Computed values

Hf2Ir2BiSb (P-4m2); DFT-LDA; ΔE_mix vs. F-43m HfIrSb and F-43m HfIrBi 2.663 meV/atom